Calculated properties

crystal	space group	system	method	remark	result
In4AuIrSr2	No. 38	(0 1 0) slab, 6.7 Å film	PBEsol	doubtful	density of states within about 0.2 eV of the Fermi level 0.653 states/eV per atom
Al3Fe8	No. 166	(10-11) slab, 3.4 Å film	PBEsol	-	density of states within about 0.2 eV of the Fermi level 0.931 states/eV per atom; spin polarisation near the Fermi level -48.94 %; largest spin moment on one atom 2.647 μB
AlGa3N2P2	No. 160	-	HSE06	-	density of states within about 0.2 eV of the Fermi level 0.032 states/eV per atom
RuTiP	No. 189	(10-10) slab, 10.7 Å film	PBEsol	-	density of states within about 0.2 eV of the Fermi level 0.829 states/eV per atom